First-principles data

Crystal & Theory & Remark & Density of the dielectric [g/cc] & Insulator ε$_∞$ \\
\hline
a-Sn$_{0.6}$La$_{0.4}$O$_{1.8}$ on 4H-SiC & r2SCAN & a learned potential made the glass & 6.166 & 3.949 \\
a-Sc$_{0.6}$Hf$_{0.4}$O$_{1.7}$ on 4H-SiC & r2SCAN & a learned potential made the glass & 5.954 & 4.083 \\
a-Hf$_{0.8}$Y$_{0.2}$O$_{1.38}$N$_{0.35}$ on 4H-SiC & r2SCAN & a learned potential made the glass & 8.505 & 4.667 \\
amorphous B0.6Sc0.4O1.5 on GaN & r2SCAN & a learned potential made the glass & 2.461 & 2.789 \\
a-Hf$_2$Ta$_2$O$_9$ on 4H-SiC & r2SCAN & a learned potential made the glass & 7.559 & 3.904 \\
amorphous Hf0.6Y0.4O1.8 on InP & r2SCAN & a learned potential made the glass; this method failed its lab check & 7.385 & 3.933 \\
a-Hf$_{0.9}$Be$_{0.1}$O$_{1.9}$ on 4H-SiC & r2SCAN & a learned potential made the glass & 8.677 & 4.066 \\
a-Si$_{0.5}$Y$_{0.5}$O$_{1.5}$N$_{0.17}$ on GaN & r2SCAN & a learned potential made the glass & 3.872 & 3.177 \\
amorphous Si0.8B0.2O0.76N0.76 on GaN & r2SCAN & a learned potential made the glass & 2.356 & 2.788 \\
amorphous Si0.7P0.3O2.15 on monolayer WSe2 & r2SCAN & a learned potential made the glass; this method failed its lab check & 2.165 & 2.098 \\
amorphous Ta0.8Ti0.2O2.4 on GaN & r2SCAN & a learned potential made the glass & 6.134 & 3.994 \\
a-Sn$_{0.6}$Al$_{0.4}$O$_{1.8}$ on GaN & r2SCAN & a learned potential made the glass & 5.011 & 3.485 \\